We ran HSE06+SOC on the Si/Si0.625Ge0.34375Sn0.03125 heterojunction on Si(001) and found that its conduction band discontinuity ΔE_c (positive if higher in Si0.625Ge0.34375Sn0.03125) is 0.101 eV, its valence band discontinuity ΔE_v (positive if higher in Si) is -0.471 eV, its calculated E_g(Si) is 1.12 eV and its calculated E_g(Si0.625Ge0.34375Sn0.03125) is 0.753 eV.
When the Ba0.5Ca0.5SnO3/SrHfO3 heterojunction on KTaO3(001) is calculated with a dielectric-dependent hybrid+SOC (remark: this method failed a lab check: barrier for electrons), the conduction band discontinuity ΔE_c (positive if higher in SrHfO3) is 2.38 eV.
We ran a dielectric-dependent hybrid+SOC on the CaHfO3/NaTaO3 heterojunction on KTaO3(001) (remark: this method failed a lab check: barrier for electrons) and found that its conduction band discontinuity ΔE_c (positive if higher in NaTaO3) is -2.39 eV.
We ran HSE06+SOC on the In0.75Ga0.25As0.625P0.375/In0.9375Al0.0625As0.0625P0.9375 heterojunction on InP(001) and found that its conduction band discontinuity ΔE_c (positive if higher in In0.9375Al0.0625As0.0625P0.9375) is 0.304 eV, its valence band discontinuity ΔE_v (positive if higher in In0.75Ga0.25As0.625P0.375) is 0.295 eV, its calculated E_g(In0.75Ga0.25As0.625P0.375) is 0.820 eV and its calculated E_g(In0.9375Al0.0625As0.0625P0.9375) is 1.42 eV.